With r2SCAN+rVV10, we obtain for AgBi3 in Im-3m an enthalpy of formation of 0.23 eV/atom.